DFT results

Al16Ir7Ti6 [Fm-3m, no. 225], As_Al (13-fold site), 1 of 16 replaced by r2SCAN -> density of states within about 0.4 eV of the Fermi energy 0.410 states/eV per atom
AuNb2Ta3 [P4/mmm, no. 123], neutral Nb_Au, periodic cell with 24 atoms by mTASK -> density of states within about 0.4 eV of the Fermi energy 0.802 states/eV per atom